Relaxed structures from a DFT study of Si on C's site at the 30° Shockley partial in C (Fd-3m)

They can include metastable forms and reference structures, such as a clean host or a free molecule. Learned potentials proposed many of the starting structures, and made any amorphous part.

The defect in the dipole's cell (C575Si, charge -2), relaxed in r2SCAN:
576
Lattice="13.4648 -12.3769 0.6472 12.7765 12.3769 -0.4994 0 0 10.0687" pbc="T T T"
C 7.852 5.92 -0.179
C 10.809 3.853 -0.056
C 16.616 4.381 -0.065
C 12.252 5.91 -0.054
C 16.606 5.913 -0.08
C 9.325 6.432 -0.114
C 18.051 6.432 -0.122
C 9.336 7.983 -0.103
C 9.399 1.783 -0.021
C 13.77 1.8 0.019
C 10.844 2.31 -0.014
C 15.206 2.319 0
C 15.176 3.859 -0.035
C 12.263 4.369 -0.042
C 13.707 6.422 -0.048
C 13.716 7.962 -0.036
C 10.813 8.491 -0.05
C 15.168 8.471 -0.043
C 10.854 10.037 -0.006
C 15.194 10.011 -0.009
C 12.332 10.549 0.025
C 8.114 -0.293 0.136
C 12.393 -0.262 0.09
C 9.505 0.237 0.079
C 13.824 0.255 0.072
C 8.139 -1.855 0.209
C 16.83 -1.791 0.181
C 18.364 -4.379 0.309
C 6.733 -3.942 0.316
C 6.733 -2.456 0.306
C 5.277 -4.429 0.377
C 19.823 -3.856 0.375
C 19.815 -2.306 0.355
C 3.852 -1.859 0.468
C 21.321 -1.9 0.518
C 3.888 -0.281 0.559
Si 21.316 -0.112 0.618
C 2.511 0.251 0.62
C 2.632 1.816 0.74
C 25.895 -0.258 0.758
C 24.483 0.272 0.783
C 4.13 2.317 0.803
C 4.159 3.863 0.864
C 21.665 2.384 1.011
C 21.676 3.908 1.013
C 5.641 4.359 0.978
C 7.116 6.445 1.044
C 8.604 3.844 1.139
C 18.775 4.429 1.132
C 18.773 5.94 1.119
C 6.026 -0.436 1.203
C 7.181 1.745 1.156
C 20.181 1.941 1.181
C 8.636 2.296 1.189
C 17.358 2.345 1.23
C 12.998 3.855 1.229
C 17.34 3.883 1.189
C 10.067 4.366 1.179
C 14.444 4.371 1.221
C 10.058 5.914 1.165
C 14.433 5.909 1.208
C 11.523 6.427 1.197
C 15.881 6.423 1.191
C 11.534 7.972 1.211
C 15.886 7.955 1.197
C 12.999 8.481 1.231
C 14.56 -0.256 1.345
C 11.652 0.251 1.338
C 15.98 0.265 1.328
C 11.589 1.795 1.271
C 15.933 1.812 1.267
C 13.03 2.313 1.265
C 13.036 10.025 1.271
C 14.495 10.538 1.276
C 11.758 -10.536 1.38
C 13.212 -10.025 1.383
C 13.241 -8.482 1.429
C 14.701 -7.974 1.447
C 13.229 -3.86 1.445
C 13.193 -2.319 1.413
C 10.284 -1.816 1.422
C 14.632 -1.802 1.407
C 10.223 -0.272 1.364
C 18.797 -0.197 1.386
C 7.346 0.203 1.353
C 10.349 -7.96 1.473
C 10.35 -6.428 1.484
C 14.71 -6.43 1.467
C 11.798 -5.913 1.463
C 16.171 -5.921 1.498
C 11.784 -4.376 1.455
C 16.159 -4.374 1.491
C 8.883 -3.882 1.5
C 17.618 -3.855 1.53
C 8.858 -2.346 1.468
C 17.582 -2.307 1.489
C 19.031 -1.757 1.524
C 19.113 -6.453 1.62
C 7.451 -5.933 1.567
C 7.447 -4.416 1.561
C 6.008 -1.909 1.552
C 20.041 0.489 1.649
C 20.584 -4.368 1.683
C 4.554 -3.915 1.66
C 4.571 -2.392 1.673
C 22.073 -3.868 1.79
C 22.09 -2.316 1.824
C 4.74 0.214 1.794
C 23.599 -1.804 1.899
C 1.793 -0.27 1.859
C 0.381 0.26 1.893
C 23.738 -0.233 2.028
C 22.372 0.345 2.13
C 4.865 1.766 2.059
C 22.395 1.88 2.221
C 6.384 2.248 2.304
C 6.383 3.824 2.287
C 20.952 4.429 2.303
C 7.853 5.919 2.339
C 19.483 2.487 2.412
C 19.486 3.962 2.382
C 7.856 4.356 2.357
C 16.605 5.918 2.44
C 9.324 6.432 2.403
C 18.049 6.441 2.399
C 9.335 7.985 2.416
C 9.391 1.782 2.499
C 13.768 1.801 2.538
C 18.067 1.859 2.497
C 10.841 2.308 2.505
C 15.201 2.322 2.52
C 10.808 3.852 2.462
C 15.174 3.862 2.484
C 12.262 4.368 2.476
C 16.613 4.386 2.455
C 12.252 5.911 2.463
C 13.708 6.423 2.47
C 13.718 7.964 2.48
C 10.811 8.492 2.466
C 15.173 8.474 2.474
C 10.846 10.038 2.509
C 15.206 10.015 2.506
C 12.326 10.548 2.542
C 13.92 -10.548 2.627
C 12.395 -0.261 2.608
C 16.681 -0.244 2.624
C 9.466 0.24 2.61
C 13.821 0.257 2.592
C 18.052 0.281 2.589
C 11.054 -10.001 2.674
C 15.389 -10.034 2.653
C 11.073 -8.47 2.711
C 15.424 -8.491 2.706
C 12.521 -7.962 2.7
C 12.527 -6.425 2.717
C 13.979 -5.914 2.721
C 9.614 -4.387 2.746
C 13.965 -4.374 2.714
C 11.052 -3.865 2.714
C 15.416 -3.859 2.727
C 11.021 -2.326 2.682
C 15.376 -2.318 2.692
C 8.117 -1.835 2.731
C 12.454 -1.806 2.66
C 16.815 -1.791 2.703
C 8.023 -0.301 2.664
C 16.898 -7.988 2.756
C 8.179 -6.434 2.802
C 16.908 -6.436 2.776
C 9.624 -5.917 2.757
C 18.378 -5.923 2.842
C 18.374 -4.36 2.827
C 6.713 -3.897 2.838
C 6.7 -2.354 2.827
C 5.272 -4.415 2.898
C 19.85 -3.827 2.892
C 19.844 -2.251 2.873
C 3.886 -1.859 2.983
C 21.385 -1.758 3.082
C 3.994 -0.301 3.064
C 2.557 0.246 3.12
C 20.219 0.461 3.217
C 25.885 -0.26 3.279
C 21.578 -0.191 3.307
C 24.476 0.267 3.307
C 2.643 1.812 3.252
C 4.136 2.31 3.316
C 4.163 3.862 3.378
C 21.673 2.412 3.508
C 21.681 3.924 3.533
C 5.643 4.359 3.493
C 20.235 1.935 3.582
C 18.772 5.944 3.643
C 7.118 6.449 3.559
C 7.16 1.738 3.683
C 8.629 2.29 3.708
C 8.601 3.841 3.657
C 12.998 3.855 3.747
C 17.339 3.886 3.711
C 10.066 4.364 3.696
C 14.444 4.371 3.74
C 18.774 4.435 3.657
C 10.058 5.913 3.681
C 14.433 5.908 3.727
C 11.523 6.426 3.713
C 15.88 6.422 3.71
C 11.534 7.972 3.727
C 15.884 7.953 3.717
C 13 8.481 3.747
C 18.928 -0.195 3.807
C 11.656 0.251 3.85
C 11.59 1.795 3.788
C 15.931 1.813 3.79
C 13.031 2.314 3.783
C 17.356 2.348 3.751
C 13.036 10.023 3.784
C 14.497 10.537 3.788
C 11.756 -10.539 3.899
C 13.21 -10.025 3.902
C 13.24 -8.482 3.947
C 13.192 -2.319 3.933
C 10.286 -1.816 3.934
C 14.63 -1.801 3.928
C 10.23 -0.271 3.873
C 14.552 -0.256 3.873
C 7.27 0.201 3.938
C 15.967 0.264 3.856
C 10.35 -7.953 3.991
C 14.701 -7.972 3.964
C 10.352 -6.424 4.002
C 14.71 -6.428 3.985
C 11.798 -5.911 3.981
C 16.174 -5.916 4.016
C 11.784 -4.375 3.973
C 16.164 -4.368 4.007
C 8.884 -3.882 4.012
C 13.228 -3.86 3.964
C 17.628 -3.843 4.046
C 8.86 -2.345 3.98
C 17.596 -2.291 4.001
C 19.066 -1.735 4.03
C 19.115 -6.45 4.136
C 7.451 -5.932 4.078
C 7.447 -4.416 4.069
C 20.59 -4.359 4.199
C 4.55 -3.919 4.185
C 4.562 -2.4 4.21
C 5.983 -1.906 4.163
C 22.073 -3.861 4.304
C 22.103 -2.309 4.354
C 23.604 -1.812 4.423
C 1.802 -0.271 4.365
C 4.663 0.22 4.376
C 0.384 0.258 4.398
C 5.972 -0.434 4.526
C 23.714 -0.247 4.539
C 22.29 0.285 4.59
C 4.845 1.776 4.587
C 22.364 1.851 4.711
C 6.377 2.26 4.824
C 6.38 3.829 4.804
C 20.954 4.423 4.818
C 19.524 2.39 4.894
C 19.506 3.912 4.881
C 7.855 4.358 4.873
C 7.853 5.921 4.855
C 9.325 6.433 4.918
C 18.051 6.433 4.92
C 9.337 7.987 4.931
C 9.399 1.783 5.014
C 18.11 1.835 4.996
C 10.845 2.31 5.021
C 15.206 2.32 5.04
C 10.81 3.852 4.979
C 15.176 3.86 5.003
C 12.263 4.368 4.993
C 16.616 4.382 4.975
C 12.253 5.91 4.98
C 16.606 5.913 4.96
C 13.708 6.422 4.987
C 13.717 7.961 4.998
C 10.814 8.49 4.983
C 15.168 8.471 4.991
C 10.854 10.034 5.028
C 15.194 10.01 5.024
C 13.921 -10.55 5.14
C 12.392 -0.262 5.13
C 16.744 -0.239 5.11
C 9.505 0.237 5.115
C 13.822 0.256 5.114
C 18.177 0.289 5.067
C 13.77 1.8 5.059
C 12.331 10.547 5.057
C 11.04 -10.02 5.185
C 15.391 -10.036 5.168
C 11.065 -8.478 5.227
C 15.425 -8.492 5.22
C 12.518 -7.967 5.217
C 12.525 -6.427 5.234
C 13.979 -5.914 5.238
C 13.967 -4.372 5.231
C 11.051 -3.865 5.232
C 15.421 -3.855 5.244
C 11.018 -2.325 5.201
C 15.386 -2.312 5.207
C 8.14 -1.854 5.244
C 12.452 -1.805 5.18
C 16.835 -1.783 5.213
C 8.115 -0.293 5.171
C 16.899 -7.988 5.271
C 8.177 -6.434 5.32
C 16.91 -6.435 5.291
C 9.623 -5.918 5.275
C 9.611 -4.386 5.265
C 18.378 -4.357 5.342
C 6.733 -2.456 5.341
C 18.38 -5.922 5.357
C 5.276 -4.429 5.417
C 6.733 -3.942 5.353
C 19.852 -3.823 5.408
C 19.856 -2.246 5.39
C 3.852 -1.86 5.502
C 21.385 -1.767 5.61
C 3.891 -0.281 5.591
C 2.515 0.251 5.651
C 25.885 -0.263 5.786
C 21.532 -0.216 5.819
C 24.462 0.264 5.817
C 2.634 1.817 5.773
C 4.131 2.318 5.837
C 4.161 3.865 5.897
C 21.667 2.381 6.017
C 21.677 3.905 6.045
C 5.642 4.361 6.011
C 20.248 0.407 6.069
C 20.247 1.862 6.12
C 7.118 6.449 6.076
C 6.026 -0.436 6.238
C 7.182 1.745 6.19
C 8.636 2.296 6.223
C 8.604 3.843 6.173
C 17.352 3.87 6.225
C 10.067 4.365 6.212
C 18.789 4.398 6.169
C 10.059 5.911 6.197
C 14.434 5.908 6.244
C 18.78 5.924 6.159
C 11.524 6.425 6.23
C 15.882 6.422 6.227
C 11.536 7.969 6.244
C 15.887 7.954 6.232
C 18.966 -0.206 6.347
C 11.589 1.795 6.307
C 15.952 1.808 6.303
C 13.032 2.313 6.301
C 17.384 2.332 6.262
C 12.999 3.855 6.265
C 14.446 4.37 6.258
C 13.001 8.479 6.264
C 13.039 10.021 6.302
C 14.497 10.537 6.307
C 11.749 -10.544 6.412
C 13.208 -10.029 6.416
C 13.197 -2.318 6.449
C 14.64 -1.8 6.443
C 10.223 -0.272 6.4
C 14.578 -0.256 6.384
C 7.346 0.203 6.388
C 11.653 0.251 6.375
C 16.014 0.265 6.362
C 13.239 -8.485 6.463
C 10.346 -7.963 6.506
C 14.701 -7.974 6.48
C 10.35 -6.43 6.518
C 14.711 -6.429 6.501
C 11.797 -5.914 6.498
C 16.175 -5.917 6.532
C 11.785 -4.376 6.49
C 16.166 -4.368 6.523
C 8.883 -3.884 6.535
C 13.23 -3.859 6.48
C 8.858 -2.346 6.503
C 17.604 -2.291 6.516
C 10.284 -1.816 6.457
C 19.07 -1.74 6.547
C 7.452 -5.938 6.604
C 7.447 -4.418 6.597
C 17.63 -3.843 6.561
C 6.008 -1.909 6.587
C 19.115 -6.449 6.653
C 20.591 -4.36 6.715
C 4.555 -3.916 6.697
C 4.572 -2.393 6.708
C 22.076 -3.866 6.82
C 4.74 0.214 6.827
C 22.109 -2.317 6.869
C 23.614 -1.816 6.941
C 1.799 -0.271 6.886
C 0.39 0.257 6.916
C 23.737 -0.254 7.058
C 22.315 0.278 7.075
C 4.866 1.766 7.092
C 22.371 1.843 7.217
C 6.384 2.248 7.338
C 6.383 3.824 7.32
C 20.957 4.41 7.335
C 19.536 2.363 7.437
C 19.514 3.89 7.412
C 7.855 4.355 7.39
C 7.853 5.918 7.371
C 9.326 6.427 7.433
C 18.055 6.43 7.433
C 9.339 7.973 7.444
C 9.391 1.782 7.534
C 18.122 1.823 7.524
C 10.841 2.308 7.54
C 10.808 3.851 7.496
C 15.18 3.858 7.518
C 12.263 4.368 7.51
C 16.622 4.377 7.489
C 12.253 5.91 7.498
C 16.609 5.911 7.474
C 13.709 6.423 7.504
C 13.719 7.964 7.515
C 10.816 8.485 7.499
C 15.173 8.474 7.508
C 10.858 10.028 7.546
C 15.207 10.016 7.54
C 12.401 -0.261 7.643
C 16.765 -0.244 7.641
C 9.465 0.239 7.645
C 13.834 0.255 7.626
C 18.197 0.279 7.608
C 13.776 1.799 7.572
C 15.213 2.317 7.553
C 12.336 10.544 7.573
C 13.923 -10.55 7.657
C 11.043 -10.023 7.701
C 15.391 -10.034 7.685
C 11.066 -8.481 7.743
C 15.425 -8.491 7.738
C 12.518 -7.968 7.733
C 13.968 -4.373 7.747
C 11.053 -3.867 7.748
C 11.022 -2.326 7.717
C 15.389 -2.313 7.723
C 12.457 -1.806 7.695
C 16.84 -1.788 7.731
C 8.023 -0.301 7.699
C 16.898 -7.987 7.789
C 8.179 -6.446 7.836
C 12.525 -6.428 7.75
C 16.909 -6.435 7.808
C 9.623 -5.923 7.791
C 13.979 -5.914 7.754
C 9.613 -4.39 7.781
C 15.422 -3.856 7.76
C 8.117 -1.836 7.766
C 18.379 -5.923 7.874
C 5.274 -4.421 7.932
C 18.377 -4.359 7.858
C 6.714 -3.9 7.873
C 19.852 -3.828 7.925
C 6.7 -2.355 7.862
C 19.856 -2.25 7.906
C 3.887 -1.858 8.017
C 21.397 -1.777 8.115
C 3.994 -0.301 8.097
C 2.559 0.246 8.152
C 25.91 -0.263 8.292
C 21.587 -0.218 8.296
C 24.517 0.259 8.318
C 2.644 1.811 8.284
C 4.135 2.31 8.349
C 4.163 3.86 8.411
C 21.676 2.388 8.541
C 5.642 4.357 8.526
C 21.68 3.907 8.562
C 7.115 6.444 8.592
C 7.159 1.738 8.717
C 20.257 1.864 8.699
C 8.629 2.29 8.742
C 8.6 3.841 8.691
C 17.349 3.871 8.741
C 10.066 4.364 8.73
C 18.787 4.402 8.685
C 10.058 5.912 8.716
C 18.779 5.925 8.672
C 11.523 6.425 8.748
C 15.881 6.421 8.742
C 15.885 7.952 8.75
C 11.591 1.795 8.821
C 15.948 1.807 8.819
C 13.033 2.313 8.815
C 17.377 2.333 8.779
C 13 3.854 8.78
C 14.446 4.37 8.773
C 14.434 5.907 8.76
C 11.536 7.97 8.762
C 13.001 8.481 8.782
C 13.04 10.024 8.819
C 14.499 10.538 8.823
C 11.767 -10.544 8.925
C 13.214 -10.025 8.931
C 10.231 -0.271 8.906
C 14.573 -0.257 8.899
C 18.954 -0.215 8.907
C 11.657 0.251 8.882
C 16.005 0.262 8.879
C 20.325 0.378 8.935
C 13.241 -8.483 8.979
C 10.349 -7.961 9.024
C 14.701 -7.973 8.997
C 10.351 -6.429 9.035
C 14.71 -6.429 9.018
C 11.798 -5.914 9.015
C 16.172 -5.919 9.049
C 11.785 -4.376 9.006
C 16.163 -4.371 9.04
C 8.883 -3.885 9.046
C 13.23 -3.86 8.997
C 8.86 -2.347 9.014
C 13.196 -2.319 8.965
C 17.597 -2.301 9.034
C 10.286 -1.817 8.968
C 14.638 -1.801 8.959
C 7.269 0.201 8.972
C 7.453 -5.941 9.11
C 7.447 -4.42 9.102
C 17.624 -3.852 9.079
C 19.059 -1.762 9.072
C 19.113 -6.454 9.169
C 20.584 -4.37 9.231
C 4.551 -3.919 9.217
C 4.562 -2.4 9.244
C 5.982 -1.906 9.197
C 22.078 -3.884 9.325
C 22.097 -2.351 9.371
C 1.804 -0.27 9.4
C 4.661 0.22 9.411
C 0.39 0.259 9.429
C 23.618 -1.819 9.454
C 23.801 -0.251 9.542
C 22.48 0.318 9.46
C 5.971 -0.434 9.56
C 4.844 1.775 9.622
C 22.413 1.854 9.711
C 6.379 3.828 9.839
C 6.377 2.26 9.858
C 19.504 3.91 9.932
C 7.854 4.357 9.908
C 20.954 4.415 9.853
C 18.098 1.835 10.043
C 19.511 2.389 9.971
C 18.158 0.288 10.131
C 13.923 -10.549 10.173
C 11.06 -10.007 10.216
C 15.391 -10.036 10.201
C 11.019 -2.326 10.234
C 15.383 -2.315 10.24
C 12.453 -1.806 10.211
C 16.738 -0.244 10.157
C 11.073 -8.473 10.259
C 15.425 -8.494 10.254
C 12.522 -7.963 10.25
C 16.896 -7.992 10.305
C 12.527 -6.426 10.267
C 16.905 -6.442 10.326
C 9.623 -5.92 10.308
C 13.979 -5.914 10.272
C 9.611 -4.388 10.298
C 13.967 -4.373 10.265
C 11.051 -3.866 10.265
C 15.419 -3.858 10.277
C 8.177 -6.438 10.353
C 18.371 -5.933 10.392
